Calculated properties

When Cd4SnS5 (cadmium tin sulfide) (I4/mmm) (at 2 GPa) is calculated with rev-vdW-DF2, the calculated energy gap is 0.00 eV.
We ran HSE12 on SrCu3Ga (I4mm) and found that its calculated energy gap is 0.00 eV.